GaAl2Sb3 [P3m1] / GLLB-SC / harmonic mean of the directional hole effective masses 0.121 m0
Ca2CdZnO4 [Pm] / LDA / harmonic mean of the directional hole effective masses 1.322 m0
ScAlN2 [P3m1] / r²SCAN (remark: doubtful) / harmonic mean of the directional hole effective masses 4.847 m0
GaAlN2 [P3m1], biaxially strained by +1% in the (0001) plane / PBE / harmonic mean of the directional hole effective masses 0.708 m0 / energy relative to the unstrained structure 2.807 meV/atom / average of the two in-plane principal stresses (tension taken as positive) 4.079 GPa
YScGa2O6 [P21/c] / PBEsol / harmonic mean of the directional hole effective masses 1.141 m0
tetrarooseveltite (bismuth(III) arsenate), biaxially strained by +1% in the (001) plane / PBE / harmonic mean of the directional hole effective masses 1.068 m0 / energy relative to the unstrained structure 1.610 meV/atom / average of the two in-plane principal stresses (tension taken as positive) 2.163 GPa
Mg2CdHgTe4 [Cm], -0.75% biaxial strain in the (001) plane / RPBE / harmonic mean of the directional hole effective masses 0.266 m0 / energy relative to the unstrained structure 0.540 meV/atom / average of the two in-plane principal stresses (tension taken as positive) -0.314 GPa
Cu2InAlO4 [P-3m1] / vdW-DF-C09 (remark: doubtful) / harmonic mean of the directional hole effective masses 3.528 m0